First-principles data

crystal, case, method, remark, ΔBE(O 1s) relative to the O mean in the defect-free film [eV]
amorphous 3:2:1 indium-gallium-zinc oxide, "O atom (neighbours Ga at 1.88 Å (which has 4 O), Ga at 2.02 Å (5 O), In at 2.29 Å (5 O), In at 2.39 Å (6 O)), defect-free, melt-quenched sample 4", r2SCAN ΔSCF, not checked against measurements; a learned potential made the glass, 0.34